First-principles data

With r2SCAN+D3(BJ), we obtain for CdGa2SnAs4 (I-42m) (remark: doubtful: it includes the strain energy of another functional's geometry) a formation energy from the elements of -0.29 eV atom⁻¹. With RPA@r2SCAN, we obtain for Ru3CN2 (Amm2) a formation energy from the elements of 0.81 eV atom⁻¹. Calculations on VMo3 (Fm-3m) with vdW-DF-cx (remark: doubtful: it includes the strain energy of another functional's geometry) yield a formation energy from the elements of -0.10 eV atom⁻¹. Calculations on SrCaGa (P4/nmm) with DFT-HSE06 yield a formation energy from the elements of -0.27 eV atom⁻¹. Calculations on Pb2TeBr2 (R-3m) with SCAN+rVV10 yield a formation energy from the elements of -0.81 eV atom⁻¹. With OFR2, we obtain for Pt2CuIn (I4/mmm) (remark: doubtful: it includes the strain energy of another functional's geometry) a formation energy from the elements of -0.40 eV atom⁻¹. With DFT (LDA), we obtain for CaSnTe2 (P4/mmm) a formation energy from the elements of -0.98 eV atom⁻¹. With r2SCAN+D4, we obtain for In2H2O2SeS (Pm) (remark: doubtful: it includes the strain energy of another functional's geometry) a formation energy from the elements of -1.12 eV atom⁻¹.